* SnSr₂S₄ in Ama2, #40, neutral antisite sulfur on the tin sublattice, simulation box of 28 atoms: DFT (PBE) mean outward displacement of first-shell atoms from the defect site -0.113 angstrom, largest displacement of a host atom 0.544 angstrom
* PtNiSi2 in P4mm, neutral Ni-on-Pt antisite, 32-atom cell: DFT-LDA mean outward displacement of first-shell atoms from the defect site -0.070 angstrom, largest displacement of a host atom 0.074 angstrom
* WMoO6 in P4/n, neutral W vacancy, 32-atom cell: DFT (PBEsol) mean outward displacement of first-shell atoms from the defect site -0.421 angstrom, largest displacement of a host atom 1.784 angstrom
* Ga₄TeSe₃ in P3m1, #156, neutral tellurium-site vacancy, simulation box of 32 atoms: PBE+D3(BJ) mean outward displacement of first-shell atoms from the defect site -0.314 angstrom, largest displacement of a host atom 0.335 angstrom
* YLa₅O₉ in Cm, #8, neutral lanthanum-site vacancy (site 1 of 5), simulation box of 45 atoms: r2SCAN meta-GGA mean outward displacement of first-shell atoms from the defect site 0.285 angstrom, largest displacement of a host atom 0.994 angstrom
* tetragonal SiS2 in I-42d, neutral S vacancy, 24-atom cell: DFT (PBE) mean outward displacement of first-shell atoms from the defect site -0.346 angstrom, largest displacement of a host atom 0.519 angstrom
* Al₃GaP₂Sb₂ in P-4m2, #115, neutral antisite aluminum on the gallium sublattice, simulation box of 32 atoms: DFT (PBE) mean outward displacement of first-shell atoms from the defect site 0.005 angstrom, largest displacement of a host atom 0.009 angstrom
* Al₆ZnSiN₈ in Pm, #6, neutral antisite zinc on the nitrogen sublattice (site 5 of 6), simulation box of 32 atoms: DFT (PBE) mean outward displacement of first-shell atoms from the defect site 0.330 angstrom, largest displacement of a host atom 0.405 angstrom
* Sn₃Ge₂SiN₈ in C2/m, #12, neutral antisite silicon on the tin sublattice (6-fold site), simulation box of 28 atoms: DFT (PBEsol) mean outward displacement of first-shell atoms from the defect site -0.177 angstrom, largest displacement of a host atom 0.197 angstrom
* NiPtTe₂ in R3m, #160, neutral nickel-site vacancy, simulation box of 28 atoms: PBE+D3(BJ) mean outward displacement of first-shell atoms from the defect site -0.330 angstrom, largest displacement of a host atom 0.500 angstrom
* ZnMgSiGeO₆ in R3, #146, neutral germanium-site vacancy, simulation box of 40 atoms: DFT (PBE) mean outward displacement of first-shell atoms from the defect site 0.219 angstrom, largest displacement of a host atom 0.363 angstrom
* TiRbPBr₂ in P-6m2, #187, neutral antisite titanium on the phosphorus sublattice, simulation box of 35 atoms: DFT (PBEsol) mean outward displacement of first-shell atoms from the defect site -0.030 angstrom, largest displacement of a host atom 0.224 angstrom
* Sn3C2Ge in I-4m2, neutral C vacancy, 30-atom cell: DFT-LDA mean outward displacement of first-shell atoms from the defect site -0.006 angstrom, largest displacement of a host atom 0.542 angstrom
* GeSi₂C₂Sn in P3m1, #156, neutral tin-site vacancy, simulation box of 24 atoms: DFT (PBEsol) mean outward displacement of first-shell atoms from the defect site 0.087 angstrom, largest displacement of a host atom 0.178 angstrom
* GeSi₃O₈ in Pmmm, #47, neutral silicon-site vacancy (site 2 of 3), simulation box of 36 atoms: DFT (PBEsol) mean outward displacement of first-shell atoms from the defect site 0.112 angstrom, largest displacement of a host atom 0.129 angstrom
* Hf₄CN₃ in Cmmm, #65, neutral hafnium-site vacancy (next to 1 C and 5 N), simulation box of 32 atoms: r2SCAN meta-GGA mean outward displacement of first-shell atoms from the defect site 0.111 angstrom, largest displacement of a host atom 0.128 angstrom
* AlSc₃N₄ in C2/m, #12, neutral scandium-site vacancy (site 2 of 3), simulation box of 48 atoms: r2SCAN meta-GGA mean outward displacement of first-shell atoms from the defect site 0.113 angstrom, largest displacement of a host atom 0.143 angstrom
* SiGe in P3m1, neutral Si vacancy (site 1 of 4), 32-atom cell: DFT (PBE) mean outward displacement of first-shell atoms from the defect site -0.132 angstrom, largest displacement of a host atom 0.365 angstrom
* W₂S₃Se in P3m1, #156, neutral antisite selenium on the tungsten sublattice (next to 6 S), simulation box of 24 atoms: PBE+D3(BJ) mean outward displacement of first-shell atoms from the defect site 0.072 angstrom, largest displacement of a host atom 0.123 angstrom
* tetragonal BaTiO3 in P4mm, neutral Ti-on-Ba antisite, 40-atom cell: DFT (PBEsol) mean outward displacement of first-shell atoms from the defect site -0.050 angstrom, largest displacement of a host atom 0.192 angstrom
* niobium iron antimonide half-Heusler, neutral antimony-site vacancy, simulation box of 24 atoms: DFT (PBE) mean outward displacement of first-shell atoms from the defect site 0.001 angstrom, largest displacement of a host atom 0.020 angstrom
* Co₄GeSi₃ in R3, #146, neutral cobalt-site vacancy (next to 6 Co, 1 Ge and 6 Si), simulation box of 32 atoms: DFT (PBEsol) mean outward displacement of first-shell atoms from the defect site -0.031 angstrom, largest displacement of a host atom 0.115 angstrom
* AlInSb₂ in R3m, #160, neutral antisite aluminum on the indium sublattice, simulation box of 28 atoms: DFT (PBEsol) mean outward displacement of first-shell atoms from the defect site -0.118 angstrom, largest displacement of a host atom 0.122 angstrom
* IGZO (InGaZnO₄) in Imma, #74, neutral oxygen-site vacancy (next to 1 Ga, 2 In and 1 Zn), simulation box of 28 atoms: DFT (PBEsol) mean outward displacement of first-shell atoms from the defect site -0.072 angstrom, largest displacement of a host atom 0.179 angstrom
* AlGa₂In₂As₅ in R3m, #160, neutral antisite arsenic on the gallium sublattice (site 2 of 2), simulation box of 40 atoms: DFT (PBEsol) mean outward displacement of first-shell atoms from the defect site 0.086 angstrom, largest displacement of a host atom 0.121 angstrom
* Pt10In2AsP in Pmmm, neutral As-on-In antisite, 28-atom cell: DFT-LDA mean outward displacement of first-shell atoms from the defect site -0.013 angstrom, largest displacement of a host atom 0.035 angstrom
* C15 Ni₂Zr, neutral nickel-site vacancy, simulation box of 24 atoms: DFT (PBEsol) mean outward displacement of first-shell atoms from the defect site -0.033 angstrom, largest displacement of a host atom 0.035 angstrom
* Os₂CsO₆ in I4₁/amd, #141, neutral cesium-site vacancy, simulation box of 36 atoms: DFT (PBEsol) mean outward displacement of first-shell atoms from the defect site 0.059 angstrom, largest displacement of a host atom 0.174 angstrom
* AlNb₆Sb in Pm-3, #200, neutral antisite niobium on the antimony sublattice, simulation box of 32 atoms: DFT (PBE) mean outward displacement of first-shell atoms from the defect site -0.023 angstrom, largest displacement of a host atom 0.030 angstrom
* InSc₃N₄ in Pm-3m, #221, neutral antisite indium on the scandium sublattice, simulation box of 32 atoms: r2SCAN meta-GGA mean outward displacement of first-shell atoms from the defect site 0.047 angstrom, largest displacement of a host atom 0.074 angstrom
* BST50 (BaSrTi₂O₆) in P4mm, #99, neutral barium-site vacancy, simulation box of 40 atoms: DFT (PBE) mean outward displacement of first-shell atoms from the defect site 0.046 angstrom, largest displacement of a host atom 0.073 angstrom
* Mg2CdPI2Cl in P4/mmm, neutral Cl vacancy, 28-atom cell: DFT (PBE) mean outward displacement of first-shell atoms from the defect site 0.349 angstrom, largest displacement of a host atom 0.349 angstrom